Calculated properties

When NaIrS<sub>2</sub> (P-3m1) is calculated with r²SCAN+D3(BJ), the formation enthalpy is -0.94 eV per atom.
When U<sub>2</sub>RhIn<sub>8</sub> (P4/mmm) is calculated with HSE06 hybrid DFT (remark: not the ground state; doubtful: it includes the strain energy of another functional's geometry), the formation enthalpy is -0.48 eV per atom.
We ran r2SCAN meta-GGA on Cd<sub>4</sub>SnSTe<sub>4</sub> (R-3m) and found that its formation enthalpy is -0.41 eV per atom.
When Be<sub>2</sub>Ag<sub>4</sub>SiGeSe<sub>8</sub> (Amm2) is calculated with MS1, the formation enthalpy is -0.31 eV per atom.
We ran GGA-PBEsol on AgNi8CuSn2 (P3m1) and found that its formation enthalpy is 0.01 eV per atom.
When AgRu (R-3m) is calculated with vdW-DF2, the formation enthalpy is 0.52 eV per atom.
We ran GGA-PBEsol on TlKS (Pnma) and found that its formation enthalpy is -0.72 eV per atom.
When MgHgPt<sub>3</sub>Si (R3m) is calculated with DFT-LDA (remark: doubtful: it includes the strain energy of another functional's geometry), the formation enthalpy is -0.65 eV per atom.
When Ca<sub>3</sub>Cu<sub>2</sub>Zn<sub>2</sub>P<sub>4</sub> (P-3m1) is calculated with BEEF-vdW, the formation enthalpy is -0.80 eV per atom.
We ran PET-OMat-S (machine-learned potential) on Mg<sub>2</sub>HgZnS<sub>4</sub> (R3m) and found that its formation enthalpy is -0.93 eV per atom.
When ZrTi2N (Cmmm) is calculated with GGA-PBEsol, the formation enthalpy is -1.12 eV per atom.
We ran r2SCAN meta-GGA on CoSn (P2<sub>1</sub>/c) and found that its formation enthalpy is 0.29 eV per atom. Measurements on CoSn (P6/mmm) find a formation enthalpy of -0.152 eV/atom (298 K).
When Ba<sub>3</sub>InO (Pm-3m) is calculated with GGA-PBEsol, the formation enthalpy is -1.30 eV per atom.
We ran r2SCAN meta-GGA on YTlSe<sub>2</sub> (R-3m) and found that its formation enthalpy is -1.63 eV per atom.
When SrIrPdO<sub>6</sub> (P312) is calculated with HSE06 hybrid DFT (remark: doubtful: it includes the strain energy of another functional's geometry), the formation enthalpy is -1.06 eV per atom.
When Ca<sub>4</sub>Au<sub>4</sub>AlCd (Pmmm) is calculated with GGA-PBEsol, the formation enthalpy is -0.67 eV per atom.
When WNiCoCu (F-43m) is calculated with HSE06 hybrid DFT (remark: doubtful: it includes the strain energy of another functional's geometry), the formation enthalpy is 0.17 eV per atom.
We ran GGA-PBEsol on Cu<sub>4</sub>AgAl (C2/m) and found that its formation enthalpy is -0.07 eV per atom.
When 2H-niobium disulphide (starting from the 2H polytype with trigonal prismatic coordination) is calculated with DFT-LDA, the formation enthalpy is -1.19 eV per atom. Experiment gives NbS2 (phase not stated) a formation enthalpy of -356 kJ/mol (298.15 K).
When Hf2AlN (R3m) is calculated with RPA@PBEsol (remark: doubtful: it includes the strain energy of another functional's geometry), the formation enthalpy is -1.03 eV per atom.
We ran GGA-PBEsol on CsAgSe (Cmcm) and found that its formation enthalpy is -0.67 eV per atom.
We ran RPA@r²SCAN on HfTaZr (P3m1) (remark: doubtful: it includes the strain energy of another functional's geometry) and found that its formation enthalpy is 0.15 eV per atom.
When HgBiAsSe (R3m) is calculated with r2SCAN meta-GGA, the formation enthalpy is -0.02 eV per atom.
We ran r2SCAN meta-GGA on Ba<sub>2</sub>Ag<sub>4</sub>CuGe<sub>3</sub> (P-4m2) and found that its formation enthalpy is -0.24 eV per atom.